{"compound": "aqueous deprotonation reaction [Co(HSO4)(H2O)5]⁺ → [Co(SO4)(H2O)5] + H⁺", "system": "ligand, in any protonation state: sulfate", "method": "ωB97M-V/C-PCM//B3LYP-D4 with no outer waters and a literature proton hydration energy", "remark": "the same calculation in ωB97M-V/SMD missed its lab check", "pKa at 25 °C": -4.7}
{"compound": "reaction [Co(C4H4O6)(H2O)3](aq) ⇌ [Co(C4H3O6)(H2O)3]⁻(aq) + H⁺(aq)", "system": "ligand, in any protonation state: L-tartrate", "method": "PBE0-D3(BJ)/SMD//B3LYP-D4 with no outer waters and a literature proton hydration energy", "remark": "the same calculation in ωB97M-V/SMD missed its lab check; the method's mean absolute error on like measurements is 4.1 log units", "pKa at 25 °C": 13.2}